First-principles data

compound	space group	system	functional	remark	surface energy σ [J m-2]
tetragonal RuCo2Ni2Al5	P4mm	(110) face, 6.2 Å thick film	HSE06	doubtful: it includes the strain energy of another functional's geometry	2.0
tetragonal dizirconium silicide	I4/mmm	(100) face, 3.9 Å thick film	GGA-PBEsol	-	2.0
orthorhombic lead(II) oxide	P2_12_12_1	(100) face, 7.9 Å thick film	r²SCAN	-	0.3
tetragonal Co5Si	P4/mmm	(101) face, 9.9 Å thick film	mBEEF	doubtful: it includes the strain energy of another functional's geometry	2.5
orthorhombic LuNi	Pnma	(010) face, 4.0 Å thick film	SOGGA	doubtful: it includes the strain energy of another functional's geometry	1.6
rhombohedral Ga5N2PAs2	R3m	(11-20) face, 7.3 Å thick film	HSEsol	doubtful: it includes the strain energy of another functional's geometry	0.3
orthorhombic Rh2Ni	Pmmn	(001) face, 15.5 Å thick film	GGA-PBEsol	-	2.7
trigonal BaLaZn2Si2	P-3m1	(11-20) face, 6.4 Å thick film	HSE06	doubtful: it includes the strain energy of another functional's geometry	1.1
orthorhombic copper molybdate	Cmcm	(110) face, 9.6 Å thick film	PET-OMat-S (machine-learned potential)	-	1.8
Ca2Fe2Ge2N	C2/m	(010) surface, 7.9 Å film	HSE06	doubtful: it includes the strain energy of another functional's geometry	1.4
orthorhombic Cd2HgS2Se	Imm2	(010) face, 4.2 Å thick film	HSE06	-	0.2
tetragonal NiCu4Al5	P4/mmm	(101) face, 5.8 Å thick film	r²SCAN	-	1.7
cubic VMn2Co	Fm-3m	(110) face, 6.0 Å thick film	MS-PBEl	doubtful: it includes the strain energy of another functional's geometry	2.2
trigonal Mg6PtAg2	P-3m1	(10-10) face, 4.1 Å thick film	r²SCAN	-	1.0
tetragonal Zr2TiSi2	P4/mbm	(100) face, 13.6 Å thick film	LDA	doubtful: it includes the strain energy of another functional's geometry	2.6
trigonal CsScCdBr6	P312	(11-20) face, 10.5 Å thick film	HSE06	doubtful: it includes the strain energy of another functional's geometry	0.1